EV93 predicts that Al substituting for Mg (13-fold site) in Mg6CoSn2 in P-62m (1 in 18) has a density of states within about 0.4 eV of the Fermi level of 0.460 states/eV per atom. GAM predicts that tetragonal InSn$_5$GaBi in P4/mmm has a density of states within about 0.4 eV of the Fermi level of 0.547 states/eV per atom. hybrid DFT (HSE06) predicts that a neutral Ga-on-Mg antisite (next to 2 Ga and 10 Mg) in Mg14GaSn in P-6m2 (32-atom cell) has a density of states within about 0.4 eV of the Fermi level of 0.366 states/eV per atom. DFT (PBEsol) predicts that tungsten at the silicon position in fluorite-type cobalt disilicide (substitution level 1/16) has a density of states within about 0.4 eV of the Fermi level of 0.357 states/eV per atom.